bare Co(0001), reaction MoO2Cl2 → MoO2Cl* + Cl* at a full inhibitor layer of ethanol (bound by EtOH → C2H5O* + ½ H2; 5.4 per nm²), less one molecule per cell,, 1.47 nm² cell, gas at 10 Pa by transition-state theory on r2SCAN+rVV10 (remark: not checked against measurements; a higher saddle may lie on the way; the reference layer relaxed to a lower form; with estimated vibrations) => log10 of the forward rate per site in s⁻¹, ignoring the reverse reaction (400 °C) 4.2
amorphous SiO2 with 4.1 OH/nm², reaction O-H* + Mo(C6H6)2 → O-Mo(C6H6)(C6H6·H)* at a full inhibitor layer of bis(dimethylamino)dimethylsilane (bound by SiMe2(NMe2)2 + H* → SiC4H12N* + C2H7N; 2.1 per nm²), less one molecule per cell,, 1.45 nm² cell, gas at 10 Pa by transition-state theory on HSE06-D3(BJ)//r2SCAN+rVV10 (remark: not checked against measurements; a spectator ligand has slipped on or left its metal; a structure isn't fully relaxed; one patch of a glass that a learned potential made; the reference layer relaxed to a lower form; the slab has a lower form; with estimated vibrations) => log10 of the forward rate per site in s⁻¹, ignoring the reverse reaction (250 °C) -13.4
bare TiN(100), reaction Ru(tmm)(CO)3 → Ru(tmm)(CO)2* + CO* (Ru(tmm)(CO)3 = tricarbonyl(trimethylenemethane)ruthenium) at a full inhibitor layer of 1-hexyne (bound by BuCCH → C6H9* + ½ H2; 5.6 per nm²), less one molecule per cell,, 1.78 nm² cell, gas at 10 Pa by transition-state theory on r2SCAN+rVV10 (remark: not checked against measurements; a higher saddle may lie on the way; no saddle was found; the products lie above the transition state; with estimated vibrations) => log10 of the forward rate per site in s⁻¹, ignoring the reverse reaction (250 °C) 0.9
amorphous MoO3 with 4.1 OH per nm² (a model of molybdenum's native oxide), reaction MoCl5 → MoCl4* + Cl* at a full inhibitor layer of 3-hexyne (bound by hexyne + H* → C6H11*; 2.7 per nm²), 1.46 nm² cell, gas at 10 Pa by transition-state theory on rev-vdW-DF2//r2SCAN+rVV10 (remark: not checked against measurements; an unconfirmed saddle; may be too low, as electrons probably enter the slab's coarsely sampled conduction band; one patch of a glass that a learned potential made; with estimated vibrations) => log10 of the forward rate per site in s⁻¹, ignoring the reverse reaction (400 °C) 3.5
amorphous Al2O3 with 7.2 OH/nm², reaction CF3COOH → C2O2F3* + H*, 1.11 nm² cell, gas at 10 Pa by transition-state theory on HSE06-D3(BJ)//r2SCAN+rVV10 (remark: r2SCAN+rVV10 missed its lab check on sticking probabilities; no saddle was found; one patch of a glass that a learned potential made; the slab has a lower form) => log10 of the forward rate per site in s⁻¹, ignoring the reverse reaction (250 °C) 4.3
clean tungsten (110) surface, reaction HfCp2Me2 → Hf(C5H5)2Me* + Me* (HfCp2Me2 = bis(cyclopentadienyl)dimethylhafnium) at a full inhibitor layer of aniline (bound by aniline → C6H6N* + ½ H2; 2.0 per nm²), less one molecule per cell,, 1.48 nm² cell, gas at 10 Pa by transition-state theory on r2SCAN+rVV10 (remark: not checked against measurements; with estimated vibrations) => log10 of the forward rate per site in s⁻¹, ignoring the reverse reaction (250 °C) 4.1
bare Mo(110), reaction MoO2Cl2 → MoO2Cl* + Cl* at a full inhibitor layer of butanoic acid (bound by nPrCOOH → C4H7O* + O* + ½ H2; 3.9 per nm²), less one molecule per cell,, 1.54 nm² cell, gas at 10 Pa by transition-state theory on rev-vdW-DF2//r2SCAN+rVV10 (remark: not checked against measurements; with estimated vibrations) => log10 of the forward rate per site in s⁻¹, ignoring the reverse reaction (400 °C) 4.2
amorphous WO3 with 4.1 OH per nm² (a model of tungsten's native oxide), reaction pyridine → C5H5N(H)* (in which the surface's O-H bond parts, with what it took from the surface in brackets), 1.46 nm² cell, gas at 10 Pa by transition-state theory on ωB97M-V//r2SCAN+rVV10 (remark: r2SCAN+rVV10 missed its lab check on sticking probabilities; no saddle was found; one patch of a glass that a learned potential made) => log10 of the forward rate per site in s⁻¹, ignoring the reverse reaction (250 °C) 4.4
hydroxylated m-ZrO2(-111) with 4.5 × 10¹⁴ bridging OH/cm², reaction butanal → C4H8O* (in which its C bonds to the surface's O), 1.33 nm² cell, gas at 10 Pa by transition-state theory on r2SCAN+rVV10 (remark: this method missed its lab check on sticking probabilities; a higher saddle may lie on the way; includes a rearrangement of the surface; no saddle was found) => log10 of the forward rate per site in s⁻¹, ignoring the reverse reaction (250 °C) 4.4